Calculations on B on the Si site at the coincidence interface between tetragonal MoSi2(110) and N-terminated TiN(111) (most stable site, one solute atom per 0.71 nm², matched at 4:9 surface cells, rotated by 0.1°, TiN strained by 0.9% and 0.6%) with DFT-r2SCAN (remark: an idealized interface, with no sites tried inside the TiN) yield a distance from the B solute to the nearest N atom of 1.37 Å, a Bader charge of the boron solute of 0.82 e and a site volume of the B solute from Voronoi tessellation of 14.1 Å3.

With DFT-r2SCAN, we obtain for boron segregated at the Ru(0001)∥TiN(001) coincidence interface (most stable site, one solute atom per 1.01 nm², matched at 16:11 surface cells, rotated by 4.3°, TiN strained by 3.1% and -0.2%) (remark: an idealized interface, with no sites tried inside the TiN) a distance from the B solute to the nearest N atom of 1.40 Å, a Bader charge of the boron solute of 0.67 e and a site volume of the B solute from Voronoi tessellation of 8.8 Å3.